Q: What does DFT-LDA give for rutile (TiO2) (+1.5% isotropic strain within the (001) plane)?
A: The frequency of the lowest Γ-point optical mode (negative values denote imaginary frequencies) is 103.4 cm^-1.